Calculated properties

| formula | symmetry | case | theory | remark | result |
|---|---|---|---|---|---|
| surface reaction CH₃CH(CH₃)OH_ads → CH₃CH(CH₃)O_ads + H_ads on Ir(111) with 2.9 × 10¹⁴ cm⁻² of preadsorbed CH₂CHCH₂ | - | surface cell area 1.03 nm² | optB88-vdW//rev-vdW-DF2 | the same calculation in rev-vdW-DF2 missed its lab check on clean surfaces' barriers | coverage-induced shift of the transition-state energy from its clean-surface value, both relative to the gas phase 0.12 eV |
| amorphous indium gallium zinc oxide with an atomic ratio of In:Ga:Zn = 4:2:3 | - | Zn atom (bonded to 4 O; 3.42 Å from the defect) at an O vacancy with one H 2.2 Å away (charge -1; as H on metal; the missing O was bonded to 2 In and 2 Ga; the metals nearest to the vacant site are In at 1.5 Å, Zn at 1.7 Å, In at 2.3 Å, Ga at 2.8 Å and Ga at 3.7 Å) | LAK on r2SCAN geometries | such values missed their lab check; a learned potential made the glass; metals trap two of the electrons, and in HSE06 such forms are almost never as stable as charge +1 | zinc-67 quadrupolar coupling C_Q -25.5 MHz |
| hafnium carbide | Fm3̄m, cubic | one Cl atom captured by the Hf monovacancy, 5 Hf and 5 C around the Cl atom, C of the host moved out of lattice position | RPBE on rescaled r2SCAN geometries | not checked against measurements; the lone vacancy reconstructs, with host C displaced off the lattice sites | interstitial Cl–vacancy binding energy without zero-point correction (positive = attractive) 5.94 eV; trapping energy of interstitial chlorine at the vacancy (positive if trapping is favourable, including r2SCAN zero-point energy) 5.95 eV |
| amorphous gallium-zinc oxide (1:2 Ga:Zn) | - | O atom (neighbours Ga at 1.83 Å (which has 4 O), Zn at 1.90 Å (4 O), Zn at 1.96 Å (5 O)), quenched, defect-free, sample ID 3, 1 eV broadening applied, energy calibrant: measured ZnO peak | r2SCAN with a full core hole | not checked against measurements; a learned potential made the glass | O K-edge absorption cross section at the 1st of 3 peaks 1.20 Mb; O K-edge XANES peak height (absolute cross section, 2nd of 3 peaks) 1.13 Mb; O K-edge XANES intensity at the top of peak 3 of 3 (as a cross section) 0.52 Mb |
| an O vacancy near the interface of amorphous La2O3 on amorphous SiO2 | - | 1.5 Å into the amorphous La2O3 from interface 2, total charge +1, reaction: H in the O vacancy → the vacancy + H on a nearby anion | HSE06 + transition-state theory with a kT/h prefactor | one path at one site in one model; a lower spin state wasn't relaxed; not checked against measurements | log10 k_f (k_f in s⁻¹, ZPE-corrected) at 125 °C -19.9; log10 k_f (k_f in s⁻¹, ZPE-corrected) at 400 °C -6.3; base-10 logarithm of the reverse rate constant (s⁻¹) including zero-point energy at 125 °C 7.6; base-10 logarithm of the reverse rate constant (s⁻¹) including zero-point energy at 400 °C 10.0 |
| α-cristobalite SiO2(101) with 4.9 single silanols per nm² | - | band of the Si-O stretch of O bonded to Ru and Si (one mode per cell) at the reacting site after the step O-Ru(C5H5)(CO)2* + H2O → O-Ru(OH)(CO)2* + CpH (earlier: RuCpEt(CO)2 binds at O-H and loses Et as C2H6), 1.6 nm² cell | r2SCAN+rVV10 | the product may have lower forms | bond length averaged over the stretching bonds 1.598 Å; k_∥ (Cartesian, interatomic, along the bond) 29.5 eV/Å²; contribution of the assigned motion to the band 50 % |
| O-deficient site (V_O) with 2 F added, close to the monoclinic HfO₂(001)/a-SiO₂ interface | - | at a depth of 2.0 Å in amorphous SiO₂ from interface 1 | r²SCAN | one site in one model; not checked against measurements | passivation reaction energy (negative if exothermic) exchanging atoms with F2 molecules (Fermi level at mid-gap of monoclinic HfO2) -8.39 eV; passivation reaction energy (negative if exothermic) from 2 HF, releasing H2 (Fermi level at mid-gap of monoclinic HfO2) -2.76 eV |
| Hf(NEtMe)4 adsorbed on Si(100)-(2×1), with one F on each dimer atom | - | 0.42 intact molecules per nm² | ωB97M-V//r2SCAN+rVV10 | not checked against measurements; partly dissociated, with a bond stretched by over 18%; at best metastable, as a reacted form is lower in r2SCAN+rVV10 | adsorption energy E_ads (negative = exothermic) -1.39 eV |